First-principles data

AuHg₃ (space group #221) | PET-OMAD-S (machine-learned potential) (remark: doubtful: the cell is unstable against strain in DFT) | elastic constant C11 84.56 GPa | elastic constant C12 69.85 GPa | elastic constant C44 -15.58 GPa